compound; space group; system; theory; remark; highest phonon wavenumber at q = 0 (without LO–TO splitting) [cm-1]
tetragonal AlCoCu3; No. 107; -; DFT (PBEsol); without LO-TO splitting; 303
rhombohedral I3InK; No. 146; -; PET-MAD-S 1.6+D3(BJ) (machine-learned potential); without LO-TO splitting; 123
orthorhombic Al3In3PSb5; No. 25; -; PET-MAD-S 1.6 (machine-learned potential); "doubtful: it relaxed to a cell whose proportions differ from the given one's by over 8%; without LO-TO splitting"; 311
AsB2N; -; 2D slab; GFN1-xTB (tight binding); without LO-TO splitting; 1083
tetragonal CoGeMn2; No. 123; -; MACE-MPA-0 (machine-learned potential); without LO-TO splitting; 267
tetragonal HfO4Rb4; No. 121; -; SevenNet-0+D3(BJ) (machine-learned potential); without LO-TO splitting; 686
rhombohedral Mo7Rh6; No. 166; -; MACE-MPA-0 (machine-learned potential); without LO-TO splitting; 250
HgHF; P4/nmm; -; SevenNet-l3i5 (machine-learned potential); without LO-TO splitting; 634
RbGdTe2; R-3m; -; PET-OMat-S (machine-learned potential); without LO-TO splitting; 135
rhombohedral CdO6SiZn3; No. 160; -; SevenNet-l3i5 (machine-learned potential); without LO-TO splitting; 649
monoclinic Ag2As2S7; No. 12; -; PET-MAD-S 1.6 (machine-learned potential); without LO-TO splitting; 387
rhombohedral Er2STe; No. 166; -; PET-OMat-S (machine-learned potential); without LO-TO splitting; 301
MoNi7; Fm-3m; -; DFT (PBEsol); without LO-TO splitting; 289
tetragonal HfSiSe (hafnium silicon selenide); No. 129; biaxially strained by +2% in the (100) plane, cell otherwise fixed; DFT (PBEsol); without LO-TO splitting; 318
LuHfIn; P4/nmm; -; MACE-MPA-0 (machine-learned potential); without LO-TO splitting; 138
Ba6SSe3Te2; C2/m; -; PET-OMat-S+D3(BJ) (machine-learned potential); without LO-TO splitting; 165